First-principles data

Crystal	Space group	Case	Functional	Remark	Result
CaCu5-type Cu5Y	P6/mmm	-	DFT-PBE	-	density of states within about 0.2 eV of the Fermi level 0.569 states/eV per atom
La2Au4CdGe	R-3m	+2.4% biaxial strain in the (10-10) plane	DFT-PBE	doubtful: the k-mesh, or the interpolation on it, may be too coarse	density of states within about 0.2 eV of the Fermi level 0.470 states/eV per atom
AlBNSb	R3m	-	PBE+SOC	-	density of states within about 0.2 eV of the Fermi level 0.136 states/eV per atom
Fe7Pt	Im-3m	on the lattice of Fe7Co	LAK	-	density of states within about 0.2 eV of the Fermi level 0.431 states/eV per atom; spin polarisation near the Fermi level -49.31 %; largest spin moment on one atom 2.990 μB
Se3W	P4/nmm	-	WC	doubtful	density of states within about 0.2 eV of the Fermi level 0.222 states/eV per atom
cubic perovskite BaFeO3	-	-	DFT-PBE	-	density of states within about 0.2 eV of the Fermi level 0.228 states/eV per atom; spin polarisation near the Fermi level -21.03 %; largest spin moment on one atom 2.818 μB
EuTe	Fm-3m	-	DFT-PBEsol	doubtful	density of states within about 0.2 eV of the Fermi level 0.732 states/eV per atom; spin polarisation near the Fermi level 83.18 %
C3GePb3Sn	Pmm2	-1.5% uniaxial strain along [100]	DFT-PBEsol	-	density of states within about 0.2 eV of the Fermi level 0.202 states/eV per atom
CuSSeZn	P3m1	-1% biaxial strain in the (10-10) plane	WC	-	density of states within about 0.2 eV of the Fermi level 0.475 states/eV per atom; mean Fermi velocity 3.955 10⁵ m/s
LiMo3S6	P-3m1	-	GFN1-xTB (tight binding)	-	density of states within about 0.2 eV of the Fermi level 0.672 states/eV per atom; shear modulus (Hill average) 27.07 GPa; Young's modulus (Hill average) 69.87 GPa; elastic constant C11 98.85 GPa; elastic constant C12 33.22 GPa; elastic constant C13 32.22 GPa
Ga4SeTe5	R-3m	on the lattice of Sb4SeTe5	rev-vdW-DF2	-	density of states within about 0.2 eV of the Fermi level 0.585 states/eV per atom
MoNbS4	P-6m2	-	DFT-r2SCAN	-	density of states within about 0.2 eV of the Fermi level 0.450 states/eV per atom